DFT results

Compound, Space group, System, Method, Remark, E_surf [J/m²]
ThCr2Si2-type Ni₂BaAs₂(1 0 1) surface, -, 3.8 Å thick layer, PBEsol, -, 0.78
ZnCdMg₂O₄(0 1 0) surface, Amm2, 16.0 Å thick layer, MACE-MPA-0 (machine-learned potential), -, 0.87
ZnCd₄Te₅(112̄0) surface, R3m, 6.8 Å thick layer, r2SCAN, -, 0.28
BaGa2As2, P21/c, "(010) surface, 20.2 Å film", PET-OMat-S (machine-learned potential), -, 0.68
InSc₂N₃(0 0 1) surface, Immm, 9.7 Å thick layer, PET-OMAD-S (machine-learned potential), -, 2.66
Al2CS, R-3m, "(11-20) surface, 8.0 Å film", PET-OMAD-S (machine-learned potential), -, 1.78
PtCu3, C2/m, "(010) surface, 6.8 Å film", MEAM (force field), -, 1.70
Sc2GaN3, I4/mmm, "(110) surface, 8.8 Å film", PET-OMAD-S (machine-learned potential), -, 1.09
Si₂CGe(112̄0) surface, R3m, 6.9 Å thick layer, PBE, -, 0.54
Ca₃SrO₄(112̄0) surface, R3̄m, 3.4 Å thick layer, SevenNet-l3i5 (machine-learned potential), -, 0.99
fluorite-type CoSi₂(1 1 0) surface, -, 5.6 Å thick layer, PBEsol, -, 1.96
ZnMg₃Se₄(112̄0) surface, R3̄m, 9.6 Å thick layer, PBEsol, -, 0.73
LiInO2, I41/amd, "(110) surface, 6.1 Å film", PBEsol, -, 1.42
PdAu2, Cmcm, "(001) surface, 4.1 Å film", PBE, -, 1.20
MoW(0 1 0) surface, Cmmm, 4.5 Å thick layer, r2SCAN, doubtful: it includes the strain energy of another functional's geometry, 3.07
GeSi₂N₄(0 1 0) surface, P2₁/m, 4.4 Å thick layer, PET-MAD-S 1.6+D3(BJ) (machine-learned potential), -, 3.04